{"formula": "ZrO2(-111) (monoclinic, clean surface)", "case": "surface Zr atom (bonded to 6 O, and to N of the adsorbate; 1.4 Å below the adsorbate-free surface's top heavy atom) beside intact adsorbed NF3, coverage 0.75 × 10¹⁴ cm⁻²", "xc": "r2SCAN ΔSCF on r2SCAN+rVV10 geometries", "remark": "its lab check passed, but had no case like this; at best metastable, as a reacted form is lower; less sure for a transition metal in a compound", "ΔBE(Zr 3d5/2) vs. the substrate peak [eV]": 0.04, "Zr 3d5/2 CLS in the initial-state approximation, relative to the substrate peak [eV]": -0.04, "final-state (screening) contribution to the Zr 3d5/2 binding energy shift from the substrate line [eV]": 0.08}
{"formula": "clean Ru(0001)", "case": "Zr atom (bonded to H, 3 N and C, and to 2 Ru of the surface) of intact adsorbed ZrCp(NMe2)3, coverage 0.99 × 10¹⁴ cm⁻²", "xc": "r2SCAN ΔSCF on r2SCAN+rVV10 geometries", "remark": "not checked against measurements; partly dissociated, with a bond stretched by over 18%; less sure for a transition metal in a compound", "core-level Zr 3d5/2 binding-energy shift (relative to Zr bonded to 3 N and 5 C in gaseous ZrCp(NMe2)3, after adding the adsorbate-free surface's work function) [eV]": -0.47, "initial-state part of the Zr 3d5/2 shift (relative to Zr bonded to 3 N and 5 C in gaseous ZrCp(NMe2)3, after adding the adsorbate-free surface's work function) [eV]": 1.87, "final-state (screening) part of the Zr 3d5/2 shift (relative to Zr bonded to 3 N and 5 C in gaseous ZrCp(NMe2)3, after adding the adsorbate-free surface's work function) [eV]": -2.34}
{"formula": "α-cristobalite SiO2(101) surface with 4.9 single silanol groups per nm²", "case": "Zr atom (in C6H17N3Zr; bonded to 3 N, and to 2 O of the surface) of the adsorbed product of the step O-Zr(NMe2)3* + H → O-Zr(NMe2)2(NMeCH2)* + H2 (earlier: Zr(NMe2)4 binds at O-H and loses NMe2 as HNMe2), coverage 0.61 × 10¹⁴ cm⁻²", "xc": "HSE06 ΔSCF on r2SCAN+rVV10 geometries", "remark": "not checked against measurements; the product may have lower forms; less sure for a transition metal in a compound", "Zr 3d5/2 CLS relative to Zr bonded to 4 N in gaseous TDMAZ [eV]": 0.32}
{"formula": "bare Ge(100) p(2×2) surface with tilted dimers", "case": "Zr atom (in C6H18N3Zr; bonded to 3 N, and to 2 Ge of the surface) of the adsorbed product of the step Zr(NMe2)4 → Zr(NMe2)3* + NMe2*, coverage 0.78 × 10¹⁴ cm⁻²", "xc": "PBEsol ΔSCF on r2SCAN+rVV10 geometries", "remark": "not checked against measurements; the product may have lower forms; less sure, as electrons probably drifted into a level that the hole pulls down; less sure for a transition metal in a compound", "Zr 3d5/2 CLS relative to Zr bonded to 4 N in gaseous TDMAZ [eV]": 0.12}